Relaxed structures from a DFT study of the reaction O-H* + Ta(NtBu)(NEt2)3 → O-Ta(NtBu)(NEt2)2* + HNEt2 (first ligand exchange) on amorphous Ta2O5 with 4.7 OH per nm²

They can include metastable forms and reference structures, such as a clean host or a free molecule. Learned potentials proposed many of the starting structures, and made any amorphous part.

A slab (C16H51N4O66Ta25), relaxed in r2SCAN+rVV10 with the first 49 atoms held:
162
Lattice="11.1278 0 0 -0.443 11.4116 0 0 0 32.5" pbc="T T F"
H 3.724 9.519 6
H 2.882 7.387 6.176
O 2.842 9.295 6.318
O 2.924 6.495 6.567
H 0.595 9.244 6.573
H 1.854 0.684 7.546
O 0.745 9.534 7.479
H 6.773 5.905 7.679
O 9.882 7.999 7.74
O 7.698 6.181 7.752
O 4.599 10.291 7.785
O 2.536 0.328 8.125
O 4.84 5.154 8.054
Ta 2.679 9.712 8.248
Ta 3.183 6.081 8.387
O 7.596 0.341 8.471
O 9.711 10.951 8.577
H 5.228 4.593 8.747
O 1.61 5.16 8.701
O 10.525 2.332 8.774
O 10.202 5.142 8.752
Ta 9.133 6.652 8.841
O 3.209 7.957 8.753
Ta 5.841 0.005 9.033
O 1.934 2.64 8.963
Ta 10.502 9.309 9.037
O 4.866 1.625 9.154
Ta 9.224 1.087 9.33
Ta 0.371 3.85 9.551
O 7.918 2.576 9.663
O 1.227 9.525 9.707
Ta 3.028 1.444 9.814
O 8.508 8.423 9.819
O 3.427 10.754 9.916
O -0.254 7.551 10.129
O 3.652 5.793 10.381
O 8.093 5.995 10.474
O 5.946 4.169 10.618
O 5.814 10.594 10.649
Ta 7.89 4.029 10.814
O 9.86 3.814 10.904
O 9.649 0.663 11.041
O 5.704 8.032 10.97
O 10.435 9.963 11.014
O 1.763 1.004 11.234
O 3.557 2.826 11.165
O 1.224 3.877 11.188
Ta 7.494 7.897 11.373
O 2.809 8.551 11.393
Ta 4.328 4.612 11.553
Ta 0.796 8.427 11.555
Ta 4.369 9.517 11.578
Ta -0.22 11.406 12.224
O 1.249 6.779 12.424
O -0.041 2.027 12.544
O 7.7 9.394 12.481
O 3.784 11.163 12.52
O 8.002 3.525 12.588
Ta 1.948 2.718 12.716
O 10.214 8.084 12.728
O 0.996 9.993 12.717
O 5.375 5.518 12.874
Ta 10.044 3.586 12.98
O 2.92 4.596 12.958
O 9.978 5.425 12.992
O 7.702 6.815 12.994
O 4.86 8.967 13.335
O 3.572 2.253 13.646
O 9.688 11.105 13.696
O 1.604 0.87 13.79
O 0.787 3.907 13.847
Ta 1.769 5.853 14.033
Ta 3.448 0.348 14.076
Ta 9.648 6.997 14.096
Ta 8.183 10.153 14.184
Ta 6.514 5.912 14.319
O 6.685 11.285 14.252
O 3.058 7.135 14.376
O 9.383 3.104 14.727
O 0.147 6.654 14.938
O 2.875 9.999 14.929
O 8.667 8.473 14.976
Ta 4.154 8.599 15.096
O 6.268 4.225 15.215
O 8.332 5.637 15.156
O 5.68 7.181 15.284
O 4.731 0.773 15.494
Ta 7.962 3.63 15.841
O 2.285 5.168 15.828
Ta 6.422 0.188 16.091
O 5.336 9.726 16.1
H 1.756 4.441 16.168
O 7.985 10.704 16.197
O 7.321 1.939 16.259
H 2.999 6.948 16.681
O 3.444 7.791 16.894
H 8.281 10.082 16.868
H -0.035 9.584 16.975
H 1.776 10.784 17.107
H 7.476 7.943 17.362
H 0.239 7.926 17.491
H 3.448 10.535 17.514
O 8.505 4.179 17.578
H 3.421 4.766 17.732
H 8.72 5.107 17.715
H 0.547 5.559 17.792
H 5.443 8.84 17.829
C -0.12 8.902 17.824
O 6.253 0.138 18.006
H 6.788 6.468 18.027
C 2.463 10.7 17.956
H 3.223 1.407 18.077
H 9.949 8.813 18.079
H 1.25 4.031 18.339
C 7.351 7.368 18.285
H 4.726 5.724 18.354
H 5.586 10.759 18.52
H 8.343 7.074 18.646
C 2.938 0.591 18.746
C 0.754 4.946 18.671
C 3.813 5.199 18.658
N 5.313 8.609 18.821
N 2.1 9.527 18.751
H 7.652 10.048 18.919
C 0.674 9.401 19.03
H 10.936 4.649 19.129
Ta 3.4 8.098 19.073
H 1.964 0.83 19.181
H 4.915 3.44 19.21
N 2.87 6.209 19.164
C 6.619 8.172 19.365
H 0.276 10.368 19.363
H 3.679 0.547 19.546
C 4.164 4.099 19.651
C 1.605 5.7 19.686
C 7.467 9.385 19.766
H 3.297 3.484 19.897
H 0.548 8.712 19.873
H 1.041 6.555 20.071
H 8.431 9.061 20.168
H 5.802 6.425 20.364
H 1.794 5.048 20.549
H 6.957 9.972 20.532
H 4.569 4.503 20.582
C 6.405 7.306 20.598
H 7.364 6.965 20.994
H 2.223 10.164 21.028
H 4.652 10.637 20.993
N 3.173 8.298 21.077
H 5.892 7.88 21.367
H 3.402 6.293 21.58
C 2.888 9.604 21.689
C 4.136 10.445 21.936
C 3.112 7.221 22.071
H 2.065 7.1 22.393
H 3.87 11.408 22.38
H 2.348 9.454 22.632
H 4.837 9.94 22.602
H 5.021 7.45 23.114
C 3.956 7.391 23.333
H 3.675 8.277 23.903
H 3.797 6.524 23.979

A slab (C16H51N4O66Ta25), relaxed in r2SCAN+rVV10 with the first 49 atoms held:
162
Lattice="11.1278 0 0 -0.443 11.4116 0 0 0 32.5" pbc="T T F"
H 3.724 9.519 6
H 2.882 7.387 6.176
O 2.842 9.295 6.318
O 2.924 6.495 6.567
H 0.595 9.244 6.573
H 1.854 0.684 7.546
O 0.745 9.534 7.479
H 6.773 5.905 7.679
O 9.882 7.999 7.74
O 7.698 6.181 7.752
O 4.599 10.291 7.785
O 2.536 0.328 8.125
O 4.84 5.154 8.054
Ta 2.679 9.712 8.248
Ta 3.183 6.081 8.387
O 7.596 0.341 8.471
O 9.711 10.951 8.577
H 5.228 4.593 8.747
O 1.61 5.16 8.701
O 10.525 2.332 8.774
O 10.202 5.142 8.752
Ta 9.133 6.652 8.841
O 3.209 7.957 8.753
Ta 5.841 0.005 9.033
O 1.934 2.64 8.963
Ta 10.502 9.309 9.037
O 4.866 1.625 9.154
Ta 9.224 1.087 9.33
Ta 0.371 3.85 9.551
O 7.918 2.576 9.663
O 1.227 9.525 9.707
Ta 3.028 1.444 9.814
O 8.508 8.423 9.819
O 3.427 10.754 9.916
O -0.254 7.551 10.129
O 3.652 5.793 10.381
O 8.093 5.995 10.474
O 5.946 4.169 10.618
O 5.814 10.594 10.649
Ta 7.89 4.029 10.814
O 9.86 3.814 10.904
O 9.649 0.663 11.041
O 5.704 8.032 10.97
O 10.435 9.963 11.014
O 1.763 1.004 11.234
O 3.557 2.826 11.165
O 1.224 3.877 11.188
Ta 7.494 7.897 11.373
O 2.809 8.551 11.393
Ta 4.326 4.61 11.551
Ta 0.807 8.415 11.556
Ta 4.365 9.531 11.576
Ta -0.209 11.402 12.22
O 1.263 6.738 12.382
O -0.052 2.024 12.547
O 7.727 9.392 12.475
O 3.788 11.199 12.506
O 7.995 3.522 12.588
Ta 1.933 2.732 12.714
O 1.009 9.991 12.705
O 10.266 8.081 12.779
O 2.913 4.619 12.94
O 5.381 5.514 12.878
Ta 10.039 3.584 12.987
O 9.954 5.431 12.99
O 7.711 6.828 13.006
O 4.861 9.01 13.333
O 3.554 2.313 13.687
O 9.711 11.097 13.704
O 1.619 0.883 13.771
O 0.77 3.924 13.816
Ta 1.764 5.873 14.032
Ta 3.469 0.391 14.067
Ta 9.66 6.979 14.116
Ta 8.206 10.145 14.183
O 6.712 11.281 14.239
Ta 6.501 5.934 14.323
O 2.932 7.305 14.338
O 9.388 3.126 14.738
O 0.168 6.575 14.975
O 8.673 8.458 14.976
O 2.869 10.075 14.952
Ta 4.118 8.641 15.084
O 8.322 5.64 15.165
O 5.624 7.204 15.248
O 6.239 4.266 15.252
O 4.766 0.817 15.474
H 3.202 4.345 15.566
O 2.575 5.071 15.655
Ta 7.957 3.664 15.843
Ta 6.437 0.187 16.071
O 5.318 9.763 16.111
O 7.328 1.959 16.201
O 7.999 10.693 16.192
H 3.104 6.929 16.664
O 3.451 7.814 16.879
H 8.28 10.065 16.863
H -0.057 9.584 16.965
H 1.749 10.889 17.13
H 7.43 7.932 17.41
H 0.689 5.598 17.497
H 3.424 10.582 17.487
O 8.44 4.139 17.622
H 0.179 7.943 17.558
H 3.354 4.752 17.771
C -0.157 8.942 17.843
H 5.414 8.852 17.859
O 6.314 0.201 18.001
H 6.697 6.466 18.039
C 2.456 10.763 17.958
H 3.24 1.463 18.123
H 9.911 8.882 18.105
H 1.229 4.073 18.178
H 8.336 3.495 18.329
C 7.282 7.344 18.321
C 0.742 5.019 18.42
H 4.681 5.69 18.403
H 5.621 10.829 18.512
H 10.85 4.801 18.744
C 3.742 5.202 18.69
H 8.257 6.995 18.669
N 2.077 9.578 18.73
C 2.985 0.629 18.781
N 5.269 8.627 18.85
C 0.65 9.48 19.023
H 7.632 10.011 18.955
N 2.81 6.245 19.133
Ta 3.351 8.13 19.063
H 2.037 0.864 19.272
H 4.747 3.407 19.313
H 0.27 10.467 19.315
C 6.564 8.159 19.401
H 3.764 0.555 19.541
C 1.48 5.776 19.516
C 4.022 4.116 19.721
H 0.895 6.654 19.807
C 7.439 9.351 19.804
H 0.522 8.831 19.897
H 3.12 3.552 19.964
H 8.4 9.002 20.193
H 1.554 5.15 20.416
H 5.715 6.421 20.386
H 4.428 4.526 20.648
C 6.328 7.291 20.632
H 6.952 9.946 20.579
H 7.282 6.929 21.021
H 2.323 10.276 21.038
H 4.786 10.563 20.979
N 3.115 8.339 21.058
H 5.825 7.857 21.415
H 3.539 6.369 21.576
C 2.952 9.66 21.683
C 4.272 10.383 21.924
H 1.114 6.768 22.143
C 3.219 7.287 22.069
H 4.1 11.346 22.411
H 2.424 9.554 22.636
H 4.937 9.797 22.564
C 1.923 7.013 22.831
H 4.008 7.541 22.793
H 1.606 7.863 23.436
H 2.064 6.167 23.507

A slab (C16H51N4O66Ta25), relaxed in r2SCAN+rVV10 with the first 49 atoms held:
162
Lattice="11.1278 0 0 -0.443 11.4116 0 0 0 32.5" pbc="T T F"
H 3.724 9.519 6
H 2.882 7.387 6.176
O 2.842 9.295 6.318
O 2.924 6.495 6.567
H 0.595 9.244 6.573
H 1.854 0.684 7.546
O 0.745 9.534 7.479
H 6.773 5.905 7.679
O 9.882 7.999 7.74
O 7.698 6.181 7.752
O 4.599 10.291 7.785
O 2.536 0.328 8.125
O 4.84 5.154 8.054
Ta 2.679 9.712 8.248
Ta 3.183 6.081 8.387
O 7.596 0.341 8.471
O 9.711 10.951 8.577
H 5.228 4.593 8.747
O 1.61 5.16 8.701
O 10.525 2.332 8.774
O 10.202 5.142 8.752
Ta 9.133 6.652 8.841
O 3.209 7.957 8.753
Ta 5.841 0.005 9.033
O 1.934 2.64 8.963
Ta 10.502 9.309 9.037
O 4.866 1.625 9.154
Ta 9.224 1.087 9.33
Ta 0.371 3.85 9.551
O 7.918 2.576 9.663
O 1.227 9.525 9.707
Ta 3.028 1.444 9.814
O 8.508 8.423 9.819
O 3.427 10.754 9.916
O -0.254 7.551 10.129
O 3.652 5.793 10.381
O 8.093 5.995 10.474
O 5.946 4.169 10.618
O 5.814 10.594 10.649
Ta 7.89 4.029 10.814
O 9.86 3.814 10.904
O 9.649 0.663 11.041
O 5.704 8.032 10.97
O 10.435 9.963 11.014
O 1.763 1.004 11.234
O 3.557 2.826 11.165
O 1.224 3.877 11.188
Ta 7.494 7.897 11.373
O 2.809 8.551 11.393
Ta 4.331 4.613 11.55
Ta 0.8 8.426 11.553
Ta 4.368 9.522 11.587
Ta -0.225 11.408 12.223
O 1.248 6.758 12.393
O -0.046 2.032 12.539
O 7.712 9.392 12.476
O 3.77 11.179 12.507
O 8.001 3.519 12.59
Ta 1.942 2.723 12.709
O 10.228 8.083 12.74
O 0.995 9.995 12.714
O 2.921 4.597 12.944
O 5.373 5.532 12.874
Ta 10.043 3.588 12.987
O 9.966 5.428 12.976
O 7.701 6.819 12.997
O 4.85 9.003 13.352
O 3.56 2.264 13.651
O 9.682 11.111 13.698
O 1.59 0.877 13.784
O 0.792 3.917 13.848
Ta 1.777 5.856 14.011
Ta 3.431 0.358 14.062
Ta 9.651 6.986 14.093
Ta 8.187 10.139 14.186
O 6.65 11.224 14.243
Ta 6.496 5.939 14.325
O 3.03 7.202 14.298
O 9.399 3.119 14.734
O 0.161 6.624 14.918
O 2.849 10.02 14.923
O 8.671 8.462 14.975
O 8.317 5.631 15.149
Ta 4.103 8.608 15.107
O 6.226 4.268 15.233
O 5.661 7.23 15.274
O 4.715 0.767 15.482
Ta 7.931 3.627 15.809
O 2.475 5.23 15.772
Ta 6.384 0.143 16.07
O 7.299 1.923 16.118
H 2.193 4.409 16.183
O 5.245 9.735 16.216
O 7.961 10.688 16.189
H 2.954 6.883 16.602
O 3.295 7.776 16.84
H -0.241 10.776 16.818
H 1.92 9.657 16.936
H 8.272 10.081 16.866
H 0.651 5.699 17.284
H 0.869 7.415 17.301
H 5.12 6.141 17.355
O 8.399 4.079 17.599
H 2.033 11.27 17.587
H 9.689 6.925 17.773
H 5.401 8.342 17.795
C 1.614 10.271 17.776
C 0.089 10.356 17.772
H 6.76 6.39 17.932
H -0.354 9.363 17.879
O 6.339 0.303 18.012
C 0.663 6.563 17.953
C 5.708 6.385 18.238
H 8.298 3.416 18.29
H 0.765 3.849 18.481
H 7.99 8.138 18.457
H 5.286 11.174 18.522
H 2.534 3.846 18.593
C 10.412 6.735 18.572
N 5.303 7.768 18.641
H 7.334 9.794 18.555
H -0.305 10.994 18.565
H 5.683 4.357 18.886
N 1.754 6.449 18.926
N 2.212 9.73 19.006
H 10.073 5.838 19.092
Ta 3.064 7.936 19.104
C 7.512 8.871 19.108
C 1.61 3.972 19.164
H 3.81 0.792 19.277
C 5.479 5.342 19.312
H 10.398 7.573 19.273
H 4.443 5.345 19.661
C 6.198 8.359 19.671
H 1.554 3.173 19.906
C 1.588 5.335 19.853
H 8.209 9.099 19.916
H 1.147 11.223 20.033
C 2.085 10.665 20.129
C 3.689 0.236 20.209
H 6.128 5.47 20.178
H 5.654 9.175 20.151
H 0.653 5.439 20.421
H 6.352 7.605 20.441
H 4.176 11.112 20.422
H 2.397 5.382 20.582
N 3.356 7.86 20.865
H 3.536 0.961 21.013
H 2.024 10.091 21.053
H 3.905 5.593 22.231
H 5.371 6.581 22.204
C 3.531 7.737 22.284
H 5.227 9.092 22.421
H 1.634 6.715 22.546
C 4.369 6.498 22.627
H 3.656 9.881 22.623
H 1.53 8.471 22.701
C 2.144 7.599 22.932
C 4.229 8.982 22.85
H 4.464 6.389 23.71
H 4.332 8.903 23.935
H 2.23 7.509 24.018

A slab (C16H51N4O66Ta25), relaxed in r2SCAN+rVV10 with the first 49 atoms held:
162
Lattice="11.1278 0 0 -0.443 11.4116 0 0 0 32.5" pbc="T T F"
H 3.724 9.519 6
H 2.882 7.387 6.176
O 2.842 9.295 6.318
O 2.924 6.495 6.567
H 0.595 9.244 6.573
H 1.854 0.684 7.546
O 0.745 9.534 7.479
H 6.773 5.905 7.679
O 9.882 7.999 7.74
O 7.698 6.181 7.752
O 4.599 10.292 7.785
O 2.536 0.328 8.125
O 4.84 5.154 8.054
Ta 2.679 9.712 8.248
Ta 3.183 6.081 8.387
O 7.596 0.341 8.471
O 9.711 10.951 8.577
H 5.228 4.592 8.747
O 1.61 5.16 8.701
O 10.525 2.332 8.774
O 10.202 5.142 8.752
Ta 9.133 6.652 8.841
O 3.209 7.957 8.753
Ta 5.841 0.005 9.033
O 1.934 2.64 8.963
Ta 10.502 9.309 9.037
O 4.866 1.625 9.154
Ta 9.224 1.087 9.33
Ta 0.372 3.85 9.551
O 7.918 2.576 9.663
O 1.227 9.526 9.707
Ta 3.028 1.444 9.814
O 8.508 8.423 9.819
O 3.427 10.754 9.916
O -0.254 7.551 10.128
O 3.652 5.792 10.381
O 8.093 5.994 10.474
O 5.946 4.169 10.618
O 5.814 10.594 10.649
Ta 7.89 4.029 10.814
O 9.86 3.814 10.904
O 9.649 0.663 11.041
O 5.704 8.032 10.97
O 10.435 9.963 11.014
O 1.763 1.004 11.234
O 3.557 2.826 11.165
O 1.224 3.877 11.188
Ta 7.494 7.897 11.373
O 2.809 8.551 11.393
Ta 0.812 8.43 11.543
Ta 4.33 4.619 11.554
Ta 4.38 9.508 11.617
Ta -0.221 11.403 12.223
O 1.229 6.761 12.407
O -0.032 2.027 12.549
O 7.704 9.412 12.457
O 3.76 11.183 12.526
O 8.016 3.518 12.591
Ta 1.965 2.704 12.71
O 10.212 8.097 12.706
O 0.989 9.985 12.728
O 5.36 5.56 12.871
Ta 10.06 3.594 12.961
O 2.928 4.579 12.956
O 9.98 5.435 12.974
O 7.699 6.818 12.985
O 4.821 8.978 13.351
O 3.572 2.249 13.673
O 9.673 11.119 13.693
O 1.603 0.862 13.789
O 0.801 3.914 13.842
Ta 1.738 5.826 14.01
Ta 3.444 0.34 14.091
Ta 9.652 7.012 14.064
O 3.083 7.117 14.221
Ta 8.165 10.159 14.167
O 6.621 11.233 14.249
Ta 6.474 5.978 14.32
O 9.438 3.155 14.732
O 0.145 6.663 14.914
O 8.623 8.47 14.918
O 2.872 10.018 14.993
O 8.325 5.662 15.123
Ta 3.996 8.501 15.147
O 6.243 4.317 15.232
O 5.674 7.265 15.299
O 4.735 0.744 15.527
Ta 7.989 3.738 15.78
O 2.318 5.272 15.827
H -0.072 10.284 15.935
O 7.305 2.019 16.045
Ta 6.462 0.292 16.082
O 5.347 9.688 16.212
O 7.953 10.74 16.17
H 1.838 4.589 16.301
H 10.757 0.923 16.589
H 2.954 6.848 16.736
H 0.949 9.067 16.691
H 5.974 9.131 16.691
O 3.31 7.759 16.768
H 10.317 8.926 16.801
C 0.022 9.631 16.807
H 8.537 10.584 16.936
H 8.086 8.129 17.17
H 9.369 1.429 17.529
O 8.518 4.123 17.549
C 10.403 1.088 17.615
H 8.866 6.605 17.583
H 0.1 3.08 17.671
C 8.151 7.349 17.93
O 6.443 0.295 17.966
H 7.181 6.852 18.001
C 0.046 10.422 18.104
H 0.924 11.081 18.123
C 0.113 2.173 18.279
H 8.299 3.585 18.318
H 1.152 1.862 18.409
N 9.96 11.228 18.351
H 7.05 0.35 18.748
H 5.95 8.573 18.837
H 0.185 9.732 18.946
H 9.645 8.238 19.188
H 10.832 2.422 19.263
H 6.765 2.733 19.29
C 8.594 7.92 19.264
N 7.805 9.069 19.719
C 6.367 8.831 19.819
Ta 8.845 10.72 19.947
H 8.586 7.135 20.033
H 8.241 3.306 20.147
H 5.9 9.77 20.113
N 8.067 0.61 20.247
H 5.391 0.844 20.332
C 7.233 2.895 20.265
H 6.38 6.757 20.491
H 1.441 11.179 20.615
H 6.637 3.63 20.81
C 6.007 7.732 20.81
H 4.922 7.655 20.894
C 7.321 1.569 21.03
C 5.904 1.032 21.277
H 11.012 1.028 21.347
N 10.04 10.426 21.506
C 1.241 11.322 21.678
H 5.952 0.096 21.838
H 6.419 7.951 21.798
C 0.194 0.141 21.915
H 5.318 1.75 21.855
H 9.739 8.4 21.887
H 2.263 0.769 22.024
H 9.022 2.211 22.211
H 1.601 10.441 22.211
C 8.021 1.805 22.372
C 10.024 9.303 22.435
H -0.089 9.124 22.814
H 8.117 0.864 22.916
H 0.01 0.387 22.97
H 7.457 2.511 22.988
H 8.042 9.606 23.231
C 9.064 9.503 23.602
H 9.309 10.402 24.17
H 9.099 8.653 24.287

A slab (C12H40N3O66Ta25), relaxed in r2SCAN+rVV10 with the first 49 atoms held:
146
Lattice="11.1278 0 0 -0.443 11.4116 0 0 0 32.5" pbc="T T F"
H 3.724 9.519 6
H 2.882 7.387 6.176
O 2.842 9.295 6.318
O 2.924 6.495 6.567
H 0.595 9.244 6.573
H 1.854 0.684 7.546
O 0.745 9.534 7.479
H 6.773 5.905 7.679
O 9.882 7.999 7.74
O 7.698 6.181 7.752
O 4.599 10.291 7.785
O 2.536 0.328 8.125
O 4.84 5.154 8.054
Ta 2.679 9.712 8.248
Ta 3.183 6.081 8.387
O 7.596 0.341 8.471
O 9.711 10.951 8.577
H 5.228 4.593 8.747
O 1.61 5.16 8.701
O 10.525 2.332 8.774
O 10.202 5.142 8.752
Ta 9.133 6.652 8.841
O 3.209 7.957 8.753
Ta 5.841 0.005 9.033
O 1.934 2.64 8.963
Ta 10.502 9.309 9.037
O 4.866 1.625 9.154
Ta 9.224 1.087 9.33
Ta 0.371 3.85 9.551
O 7.918 2.576 9.663
O 1.227 9.525 9.707
Ta 3.028 1.444 9.814
O 8.508 8.423 9.819
O 3.427 10.754 9.916
O -0.254 7.551 10.129
O 3.652 5.793 10.381
O 8.093 5.995 10.474
O 5.946 4.169 10.618
O 5.814 10.594 10.649
Ta 7.89 4.029 10.814
O 9.86 3.814 10.904
O 9.649 0.663 11.041
O 5.704 8.032 10.97
O 10.435 9.963 11.014
O 1.763 1.004 11.234
O 3.557 2.826 11.165
O 1.224 3.877 11.188
Ta 7.494 7.897 11.373
O 2.809 8.551 11.393
Ta 4.323 4.613 11.554
Ta 0.801 8.432 11.555
Ta 4.375 9.514 11.554
Ta -0.253 11.394 12.259
O -0.031 2.021 12.539
O 1.274 6.782 12.451
O 7.712 9.336 12.502
O 3.795 11.127 12.527
O 8.012 3.521 12.59
Ta 1.962 2.692 12.708
O 10.242 8.074 12.727
O 0.985 9.987 12.725
O 5.354 5.542 12.876
Ta 10.057 3.579 12.956
O 2.922 4.579 12.965
O 10.006 5.414 12.963
O 7.716 6.758 12.979
O 4.875 8.923 13.321
O 3.592 2.233 13.635
O 9.626 11.11 13.693
O 1.611 0.874 13.792
O 0.8 3.895 13.857
Ta 1.727 5.809 14.045
Ta 3.472 0.339 14.082
Ta 9.638 6.985 14.061
O 6.472 11.053 14.173
Ta 6.515 5.901 14.305
Ta 8.131 10.147 14.291
O 3.042 7.125 14.375
O 9.408 3.075 14.705
O 0.126 6.607 14.937
O 8.62 8.401 14.943
O 2.838 9.961 14.923
Ta 4.087 8.574 14.998
O 8.341 5.583 15.14
O 6.269 4.211 15.185
O 5.706 7.162 15.325
O 4.764 0.68 15.456
Ta 7.985 3.614 15.79
O 2.346 5.228 15.858
Ta 6.519 0.143 16.08
O 7.312 1.902 16.134
H 1.957 4.434 16.234
O 7.863 10.654 16.153
O 5.238 9.547 16.336
H 3.137 6.843 16.801
O 3.536 7.733 16.885
H 5.425 5.663 17.142
H 7.786 7.028 17.063
H 9.87 8.52 17.209
H 7.547 9.314 17.363
O 8.551 4.062 17.547
H 10.143 6.816 17.501
H 4.41 3.556 17.574
H 9.006 4.89 17.724
C 9.644 7.705 17.899
O 6.215 0.203 17.972
C 8.144 7.474 17.994
Ta 5.125 8.312 18.043
H 3.301 4.77 18.222
C 5.385 5.364 18.192
N 7.348 8.72 18.191
C 4.286 4.318 18.347
H 6.355 4.908 18.422
H 2.101 10.252 18.384
H 3.647 0.22 18.468
H 5.309 10.928 18.486
H 7.894 6.789 18.807
H 10.093 7.93 18.868
N 5.193 6.578 18.999
H 8.87 9.83 19.137
C 2.607 10.939 19.065
H 4.325 3.824 19.319
N 4.459 9.387 19.286
C 7.835 9.542 19.342
H 7.247 10.457 19.337
H 2.297 0.102 19.61
C 3.492 10.156 20.045
H 2.154 8.46 20.198
H 5.269 0.423 20.425
C 4.966 6.302 20.417
H 4.013 5.772 20.54
H 6.161 4.488 20.65
H 8.376 7.959 20.734
C 7.733 8.839 20.677
H 4.86 7.26 20.923
H 6.705 8.535 20.88
C 2.624 9.191 20.859
H 7.044 5.985 20.96
C 4.227 11.115 20.987
C 6.078 5.49 21.073
H 1.842 9.741 21.386
H 8.044 9.525 21.467
H 3.951 0.258 21.594
H 3.224 8.656 21.597
H 4.888 10.559 21.655
H 5.875 5.384 22.14

A slab (C12H40N3O66Ta25), relaxed in r2SCAN+rVV10 with the first 49 atoms held:
146
Lattice="11.1278 0 0 -0.443 11.4116 0 0 0 32.5" pbc="T T F"
H 3.724 9.519 6
H 2.882 7.387 6.176
O 2.842 9.295 6.318
O 2.924 6.495 6.567
H 0.595 9.244 6.573
H 1.854 0.684 7.546
O 0.745 9.534 7.479
H 6.773 5.905 7.679
O 9.882 7.999 7.74
O 7.698 6.181 7.752
O 4.599 10.292 7.785
O 2.536 0.328 8.125
O 4.84 5.154 8.054
Ta 2.679 9.712 8.248
Ta 3.183 6.081 8.387
O 7.596 0.341 8.471
O 9.711 10.951 8.577
H 5.228 4.592 8.747
O 1.61 5.16 8.701
O 10.525 2.332 8.774
O 10.202 5.142 8.752
Ta 9.133 6.652 8.841
O 3.209 7.957 8.753
Ta 5.841 0.005 9.033
O 1.934 2.64 8.963
Ta 10.502 9.309 9.037
O 4.866 1.625 9.154
Ta 9.224 1.087 9.33
Ta 0.372 3.85 9.551
O 7.918 2.576 9.663
O 1.227 9.526 9.707
Ta 3.028 1.444 9.814
O 8.508 8.423 9.819
O 3.427 10.754 9.916
O -0.254 7.551 10.128
O 3.652 5.792 10.381
O 8.093 5.994 10.474
O 5.946 4.169 10.618
O 5.814 10.594 10.649
Ta 7.89 4.029 10.814
O 9.86 3.814 10.904
O 9.649 0.663 11.041
O 5.704 8.032 10.97
O 10.435 9.963 11.014
O 1.763 1.004 11.234
O 3.557 2.826 11.165
O 1.224 3.877 11.188
Ta 7.494 7.897 11.373
O 2.809 8.551 11.393
Ta 0.807 8.428 11.546
Ta 4.327 4.611 11.553
Ta 4.377 9.512 11.605
Ta -0.206 11.406 12.215
O 1.214 6.769 12.419
O 7.7 9.415 12.46
O 3.759 11.2 12.512
O -0.043 2.032 12.563
O 8.007 3.511 12.587
Ta 1.951 2.717 12.718
O 10.187 8.1 12.698
O 0.991 9.981 12.726
O 5.376 5.493 12.899
Ta 10.036 3.592 12.98
O 2.921 4.595 12.958
O 9.968 5.431 12.989
O 7.686 6.823 12.994
O 4.827 9.002 13.338
O 3.571 2.278 13.681
O 9.708 11.114 13.697
O 1.625 0.87 13.762
O 0.793 3.921 13.845
Ta 1.744 5.837 14.022
Ta 3.47 0.369 14.081
Ta 9.648 7.019 14.073
Ta 8.2 10.159 14.15
O 3.092 7.132 14.208
O 6.716 11.314 14.243
Ta 6.487 5.949 14.337
O 9.397 3.177 14.752
O 0.143 6.686 14.917
O 8.651 8.489 14.955
O 2.895 10.059 15.017
O 8.338 5.689 15.142
Ta 4.003 8.527 15.129
O 6.286 4.316 15.325
O 5.678 7.261 15.269
O 4.838 0.778 15.45
O 2.266 5.312 15.85
H 0.064 1.639 15.897
Ta 8.034 3.784 15.899
Ta 6.537 0.35 16.064
O 5.42 9.684 16.122
H 2.276 2.752 16.228
O 7.992 10.728 16.176
O 7.372 2.028 16.266
H 1.686 4.771 16.402
H 6.111 9.083 16.428
H 0.769 0.182 16.611
H 3.008 6.852 16.703
C 0.226 1.106 16.834
O 3.357 7.766 16.757
H 8.379 10.238 16.907
H 2.983 1.401 17.129
H 10.377 0.841 17.245
C 2.379 2.308 17.22
H 8.924 7.305 17.281
O 8.559 4.264 17.609
H 0.868 7.23 17.569
C 1.012 1.973 17.823
H 10.101 8.529 17.777
H 2.928 3.01 17.851
O 6.317 0.123 17.967
N 0.267 3.184 18.091
C 9.287 7.889 18.128
H 5.409 10.783 18.342
H 1.698 5.916 18.381
C 0.972 6.715 18.53
H 8.47 8.527 18.481
Ta 10.142 4.258 18.789
H 9.21 1.652 18.917
N 10.84 6.072 18.893
H 1.811 0.302 18.963
C 1.22 1.206 19.137
C 9.743 6.975 19.257
H 2.478 8.034 19.272
H 7.64 2.23 19.494
H 0.258 0.913 19.563
H 8.883 6.363 19.579
C 1.493 7.685 19.581
H 0.852 8.564 19.685
C 8.546 1.701 19.789
H 1.743 1.831 19.863
H 8.268 0.673 20.022
H 10.023 7.561 20.141
H 1.575 7.2 20.557
N 9.654 3.726 20.65
C 9.226 2.368 20.971
H 10.073 1.756 21.31
H 10.068 5.566 21.545
H 8.52 2.418 21.813
H 1.004 4.185 21.778
C 9.997 4.514 21.831
C 0.18 4.094 22.489
H 9.176 4.436 22.557
H 0.143 3.06 22.835
H 0.395 4.728 23.352
